Simulation summary

ZrTe3Cl6 (space group P2); HSE06+D3; calculated direct gap Eg^dir 2.17 eV; crystallographic density Dx 3.96 g cm⁻³; formation energy ΔEcp relative to the most competing phases 51 meV/atom
hexagonal CuMg₂Sr₂P₃ (space group P6₃/mmc, no. 194); DFT-HSE06; calculated energy gap 1.21 eV
cubic CdPtHf₆ (space group Pm-3, no. 200); a learned potential, which relaxed it where DFT didn't; volume of the structure optimised with an ML potential alone 20.23 Å³/atom; formation energy of the structure optimised solely with a machine-learnt potential -0.233 eV atom⁻¹; MLIP E_hull (MLIP-relaxed structure) 97 meV/atom
rhombohedral K₄Po₃ (space group R-3m, no. 166); r2SCAN+rVV10; formation energy from the elements -0.94 eV atom⁻¹